DFT results

[HSE06 hybrid DFT] Ni4Au2Cu2Ag (Cm) (remark: doubtful: it includes the strain energy of another functional's geometry): Ni4Au2Ag3–Ni4Au2Cu3 mixing energy (C2/m endmembers as reference) = 5.980 meV atom⁻¹